Computed values

When a pair made of zinc at the aluminum position and hafnium at the aluminum position in α-aluminium oxide (q = +1, S = 1/2, approximately C1 symmetry) is calculated with PBEsol on HSE06 geometries (remark: HSE06, which gave the structure, may spread the hole too far), the N↑ − N↓ summed over all Al atoms is 0.00 electrons, the N↑ − N↓ summed over all Hf atoms is 0.00 electrons, the N↑ − N↓ summed over all O atoms is 0.89 electrons and the N↑ − N↓ summed over all Zn atoms is 0.12 electrons.
We ran DD-PBE0 on HSE06 geometries on a pair made of sulfur at the nitrogen position and carbon at the nitrogen position in w-aluminium nitride (q = +1, S = 1/2, approximate Cs symmetry) and found that its N↑ − N↓ summed over all Al atoms is 0.14 electrons, its N↑ − N↓ summed over all C atoms is 0.64 electrons, its N↑ − N↓ summed over all N atoms is 0.15 electrons and its N↑ − N↓ summed over all S atoms is 0.07 electrons.